Calculated properties

compound & space group & theory & remark & energy of mixing from Mg2ZnO3 and Mg2CdO3 in the P21/m structure [meV/atom] \\
\hline
monoclinic CdZnMg$_{4}$O$_{6}$ & Pm & DFT (LDA) & doubtful: it includes the strain energy of another functional's geometry & 15.45 \\